Simulation summary

Crystal, System, Theory, Remark, Energy barrier measured from the isolated adsorbed reactants [eV]
reaction of adsorbed MoF6 with adsorbed B to give adsorbed MoF5 and adsorbed BF on Mo(110) pre-covered with 23.2 B atoms per nm², lateral cell area: 1.12 nm², r2SCAN+rVV10//rev-vdW-DF2, "the same calculation in rev-vdW-DF2 missed its lab check on clean surfaces' barriers; only an estimate, as no saddle converged; the top lies below the separated reactants or products", -0.24
the reaction Rh(CH2CHCH2)(CO)2* + H* → Rh(CO)2* + CH3CHCH2* on Rh(111), -, RPBE//rev-vdW-DF2, DFT didn't follow the whole path, 1.52
the reaction CHCHCCHCHO* + O* → CCHCCHCHO* + OH* on Ru(0001), -, RPBE//rev-vdW-DF2, -, 1.48
the reaction CNC(CH3)NCHO* + O* → CNC(CH3)NCO* + OH* on Ir(111), -, RPBE//rev-vdW-DF2, -, 2.11